Calculated properties

ωB97X-D3(BJ) run on reactant-side complex (gas-phase protolysis, TaBr5 + CH3CH2OH → Ta(CH3CH2O)Br4 + HBr), S = 0 finished: d(Ta–Br) for the bond broken by the reaction = 2.50 Å, Mayer bond order of the Ta–Br bond broken in the reaction = 1.03, d(H–O) for the bond broken by the reaction = 0.97 Å, Mayer bond order of the H–O bond broken in the reaction = 0.91, Ta-O bond distance (bond that forms during the reaction) = 2.26 Å, Mayer bond order (MBO) of the Ta–O bond created during the reaction = 0.40
DD-r²SCAN run on gallium nitride, nearest-neighbor Si_Ga–V_Ga pair, minimum-energy configuration at every charge state (remark: not checked against measurements) finished: lowest principal value of the defect elastic dipole, q = -1, Fermi energy at the valence-band maximum (expansion positive) = -6.3 eV, middle principal elastic dipole moment at charge -1, Fermi level at VBM (sign convention: positive expands the crystal) = -2.8 eV, highest elastic dipole principal value for the defect with charge -1, Fermi level at the top of the valence band (expansion positive) = -1.5 eV
rev-vdW-DF2//r²SCAN+rVV10 run on BaF2(111), reaction BaCl* + F* + SiCl4(g) → BaCl2* + SiFCl3(g) at a top Ba atom (originally bonded to 7 F), 1.48 nm² cell (remark: not checked against measurements) finished: reaction energy of ligand uptake = -0.61 eV
rev-vdW-DF2 with HSE06 band edges run on wurtzite beryllium oxide, Bi_Be, Δμ_i = 0 for all elements, relative to the elemental phases (remark: not converged with the cell's size; not checked against measurements) finished: formation energy with the Fermi level at midgap = 11.21 eV, energetically most favorable charge state, Fermi level halfway between VBM and CBM = 1 e
r²SCAN+rVV10 run on α-cristobalite SiO2(101) with 4.9 single silanols per nm², reaction O-Al(iBu)2* + H2O → O-Al(iBu)(OH)* + isobutane (co-reactant's ligand exchange; following O-H* + Al(iBu)3 → O-Al(iBu)2* + isobutane; the grafted Al is bonded to one O and one OH of the surface), 1.63 nm² cell finished: ε_HOMO of the starting slab relative to the vacuum level = -5.92 eV, E_LUMO of the slab vs. vacuum (before the step) = -1.65 eV, change in outward dipole moment per cell from the initial surface to the transition state = 0.31 e Å
r²SCAN on HSE06 geometries run on m-hafnia, nearest-neighbor Zr_Hf–N_i pair, charge 0, spin 1/2, about C1 symmetry, nucleus: O with 1 N at 1.38 Å, 2 Hf at 2.16 to 2.22 Å and 1 Zr at 2.32 Å, 1.38 Å from the atom with the most spin (remark: this charge is never the stable one; in a test radical the isotropic part was over 25% off the all-electron value) finished: isotropic hyperfine interaction with the oxygen-17 nucleus = -32.4 MHz, electron–nuclear dipolar coupling constant T for ¹⁷O (A∥ = A_iso + 2T) = -35.8 MHz
RPBE-D3//r²SCAN+rVV10 run on Si2Cl6 on the bare AlN(10-10) surface, coverage 1.08 per nm², reacted: split into Si2Cl4 (on Al and N) and 2 × Cl (on Al), 2 Si-Cl bonds opened (remark: not checked against measurements; other products may be lower) finished: reactive adsorption energy from the gas (negative if exothermic) = -5.86 eV
HSE06 run on zinc-blende GaAs (space group F-43m), As on Ga's site next to Te on As's site, charge 0, spin 1/2, about C3v symmetry, nucleus: As with 4 Ga at 2.44 to 2.45 Å, 5.53 Å from the atom with the most spin, mean of 3 alike (remark: the isotropic part lacks core polarization; in a test radical the isotropic part was over 25% off the all-electron value) finished: principal HFCC A(⁷⁵As), smallest in magnitude = 48.2 MHz, principal HFCC A(⁷⁵As), intermediate in magnitude = 49.4 MHz, largest-magnitude principal value of the ⁷⁵As hyperfine tensor = 60.2 MHz
rev-vdW-DF2//r²SCAN+rVV10 run on surface-fluorinated α-Al2O3(0001), 10.2 F nm⁻², ligand transfer F* + SiCl4 → Cl* + SiFCl3, which hands Cl to a top Al atom (originally bonded to 2 O and 2 F; already with 1 Cl in place of as many F), surface unit cell of 1.37 nm² (remark: r2SCAN+rVV10 missed its lab check on barriers; a lower path may exist; other bonds change too; the product has a lower form; the starting surface has a lower form) finished: overall activation barrier including product desorption (maximum energy increase from any state to a subsequent one) = 2.40 eV
HISS run on Si vacancy with 3 N in place of 3 C beside it near the interface of nitrided SiO2 on the polar faces of 4H-SiC, nitrided SiO2/4H-SiC interface 1 (Si face, (0001)), 3.2 Å into the 4H-SiC (remark: one site in one model; the defect moves or rebonds away from this site; its rebonding leaves an atom further out short of a bond; not checked against measurements) finished: passivation reaction energy (negative if exothermic) exchanging atoms with N2 molecules and graphite (Fermi level at mid-gap of 4H-SiC) = -9.61 eV
collision-limit rate theory on CCSD(T)//ωB97X-D3(BJ) run on vapor-phase ligand metathesis of ZrH3Cl with BH3 giving ZrH4 and BH2Cl (remark: not checked against measurements; no saddle was found, and the real rate may be far lower; the pair may be trapped as a complex) finished: base-10 logarithm of an upper limit to the limiting high-pressure rate constant k_∞ in cm³ molecule⁻¹ s⁻¹ at 100 °C = -27.9, base-10 logarithm of an upper limit to the limiting high-pressure rate constant k_∞ in cm³ molecule⁻¹ s⁻¹ at 200 °C = -24.0, base-10 logarithm of an upper limit to the limiting high-pressure rate constant k_∞ in cm³ molecule⁻¹ s⁻¹ at 300 °C = -21.4, base-10 logarithm of an upper limit to the limiting high-pressure rate constant k_∞ in cm³ molecule⁻¹ s⁻¹ at 400 °C = -19.6
r2SCAN run on amorphous In-Zn oxide (In:Zn = 1:1), O atom (bonded to 4 In; 3.80 Å from the defect) at interstitial H (charge +1; as a hydroxyl; nearest metals Zn at 2.5 Å, Zn at 2.5 Å, In at 2.7 Å, In at 3.0 Å and In at 3.0 Å) (remark: not checked against measurements; a learned potential made the glass; without the cell's charged background, about 0.2 eV higher per unit of positive charge; with the core hole its sign may differ) finished: initial-state contribution to the O 1s binding energy shift from the average over O atoms in the defect-free film = 0.48 eV, initial-state oxygen 1s core-electron binding energy minus that of the same atom without the defect = -0.03 eV
r²SCAN on HSE06 geometries run on HZO (space group Pc, No. 7), nearest-neighbor Sc_Hf–H_i pair, polar orthorhombic phase, Hf and Zr in alternate (001) planes, charge +1, spin 1/2, about C1 symmetry, nucleus: O with 1 Hf at 2.03 Å, 1 Sc at 2.11 Å and 1 Zr at 2.16 Å, 2.65 Å from the atom with the most spin (remark: in a test radical the isotropic part was over 25% off the all-electron value) finished: isotropic hyperfine interaction with the oxygen-17 nucleus = -13.8 MHz, electron–nuclear dipolar coupling constant T for ¹⁷O (A∥ = A_iso + 2T) = -14.0 MHz
PBEsol (partly with r²SCAN force constants) + T-matrix and Boltzmann transport run on indium gallium zinc oxide (space group R3m, No. 160), Ag_In, ordered supercell, q = 0, 2 unpaired spins, defect density 1e20 cm⁻³ (remark: the same calculation in r2SCAN missed its lab check; leaves out scattering by the defect's spin or reorientation; the change in the bonds probably reaches beyond the atoms calculated; the real, disordered material conducts heat much less well) finished: average rate of phonon scattering by defects at 0.5 THz from bond-stiffness changes alone = 0.0096 ns⁻¹, average rate of phonon scattering by defects at 1 THz from bond-stiffness changes alone = 0.15 ns⁻¹, average rate of phonon scattering by defects at 1.5 THz from bond-stiffness changes alone = 0.89 ns⁻¹, average rate of phonon scattering by defects at 2 THz from bond-stiffness changes alone = 2.5 ns⁻¹, average rate of phonon scattering by defects at 3 THz from bond-stiffness changes alone = 39 ns⁻¹, average rate of phonon scattering by defects at 4 THz from bond-stiffness changes alone = 17 ns⁻¹
RPBE on r²SCAN+rVV10 geometries run on a shorted capacitor of wurtzite Al0.67Sc0.33N (0001) between Pt(111) electrodes, 8 cation planes thick, ordered alloy with zigzag chains of the rarer cation, fcc Pt strained to fit the film, abrupt single-domain model, with Ti in place of the metal of the electrode's first plane at its top interface, polarized toward the top interface (remark: not checked against measurements; an electrode reconstructed) finished: change in the top-interface n-type Schottky barrier height relative to the unmodified interface = -1.27 eV
r2SCAN run on zinc-blende AlAs (space group F-43m), O on As's site next to Si on Al's site, charge 0, C3v symmetry, local vibrational mode: the 6th highest of 8, mostly of atoms other than the defect's O and Si, in a phonon gap (remark: its lab check passed, but had no case like this) finished: harmonic frequency = 288 1/cm